[r²SCAN+U+rVV10] KMn5Br12 (space group C2/m): density of states at the Fermi level = 0.29 per eV per atom